Crystal  Symmetry  Method  Remark  Highest phonon wavenumber at q = 0 (without LO–TO splitting) [cm⁻¹]
MoVC2  P63/mmc  PET-OMat-S (machine-learned potential)  without LO-TO splitting  708